{"formula": "Ta2NiSe6 (tantalum nickel selenide)", "sg": "#12", "xc": "r²SCAN+rVV10", "calculated electronic band gap [eV]": 0.0}
{"formula": "Ca2FeSi2 (calcium iron silicide)", "sg": "#12", "xc": "r2SCAN meta-GGA", "calculated electronic band gap [eV]": 0.0}